Within ωB97M-V//PBE0-D3(BJ), the gas-phase reaction ZrCp(NMe2)3 + H2O → Zr(NMe2)3(OH) + CpH (remark: not checked against measurements; the barrier from the reactants' complex may be much higher) is found to have a Δ‡H (one step, 298 K, from separated reactants) of 77.9 kJ mol⁻¹, a single-step Gibbs energy of the transition state relative to separated reactants at 298 K and 1 bar of 123 kJ mol⁻¹, a single-step Gibbs energy of the transition state relative to separated reactants at 500 K and 1 bar of 154 kJ mol⁻¹ and a single-step Gibbs energy of the transition state relative to separated reactants at 700 K and 1 bar of 185 kJ mol⁻¹. the gas-phase reaction Ir(acac)(chd) + H2 → IrH(chd) + Hacac (acac: acetylacetonato, chd: 1,3-cyclohexadiene) was studied in r2SCAN-D4//ωB97M-V (remark: not checked against measurements; the saddle lies below the separated products; oxidative addition wasn't searched), where its Δ‡H (one step, 298 K, from separated reactants) equals 102.8 kJ mol⁻¹. the gas-phase ligand exchange Si(CH3)3(N(CH3)2) + AlH3 → SiH(CH3)2(N(CH3)2) + AlH2(CH3) was studied in ωB97M-V//ωB97X-D3(BJ) (remark: not checked against measurements), where its activation enthalpy at 298 K relative to the separated reactants on the singlet surface equals 66.5 kJ mol⁻¹. Within ωB97M-V//PBE0-D3(BJ), the gas-phase reaction Al(CH3)2F → Al(CH2)F + CH4 (remark: this method missed its lab check on main-group barriers) is found to have a ΔH‡(298 K), single step of 343.1 kJ mol⁻¹.